Computed values

RbCu$_3$TiSe$_4$ [P$\bar{4}$3m]
functional: HSE06 hybrid DFT
theoretical bandgap: 2.40 eV